Simulation summary

compound	space group	method	avg. Im ε_inter for λ from 800 to 2500 nm
Ca-Al-Sn compound CaAlSn₂	#139	DFT-r2SCAN	18
Zr-Co-Ru compound Zr₅CoRu₄	#123	DFT-r2SCAN	28
Hf-Cu-Ga compound Hf₃Cu₄Ga₄	#71	DFT-r2SCAN	34
lanthanum rhodium zinc silicide LaRh₂ZnSi	#129	DFT-r2SCAN	33
Ta-W-Mo compound TaW₃Mo₈	#65	DFT-r2SCAN	25
Rb3Pb4F12	Im-3	DFT-r2SCAN	0.09
titanium aluminum nitride Ti₆Al₂N	#139	DFT-r2SCAN	38
Nb-V-W compound NbV₂W	#123	DFT-r2SCAN	41
Pd-Sn-Bi compound Pd₅SnBi	#123	DFT-r2SCAN	44
Pd8Al	I4/mmm	DFT-r2SCAN	43
barium silver arsenide BaAg₃As₂	#12	DFT-r2SCAN	9.9
MgPt2P	Pnma	DFT-r2SCAN	26
Sc-Pd-Sn compound ScPd₅Sn	#123	DFT-r2SCAN	20
CmCr₂B₆	#71	DFT-r2SCAN	35
Ba-Cu compound Ba₃Cu₂	#164	DFT-r2SCAN	25
DyCoSi	Pnma	DFT-r2SCAN	27
thorium hafnium cobalt hydride ThHfCo₂H₆	#166	DFT-r2SCAN	10
zirconium tantalum nitride Zr₃TaN₂	#63	DFT-r2SCAN	23
Ca2Ag3AlSn4	P-4m2	DFT-r2SCAN	16
Sc2ZrRu3	P-3m1	DFT-r2SCAN	10
La₂NTe	#129	r2SCAN+rVV10	3.3
Y-Pt-Sn compound YPt₃Sn	#107	DFT-r2SCAN	32
Y-Sc-Zn compound Y₃ScZn₂	#123	DFT-r2SCAN	25
yttrium silver germanide YAgGe₂	#11	DFT-r2SCAN	35
hafnium carbide Hf₃C₂	#166	DFT-r2SCAN	22
Yb-Mg compound YbMg₂	#194	DFT-r2SCAN	55
cerium tantalum molybdenum nitride Ce₂TaMoN₆	#14	DFT-r2SCAN	12
Sc-Mg-Au compound ScMg₂Au₈	#12	DFT-r2SCAN	46
TaTiCAs	#187	DFT-r2SCAN	39
Ag-Al-Sn compound Ag₁₅Al₄Sn	#123	DFT-r2SCAN	24
Mg-Au compound MgAu₇	#139	DFT-r2SCAN	36
Sc-Zr-Bi compound Sc₃ZrBi₄	#65	r2SCAN+rVV10	13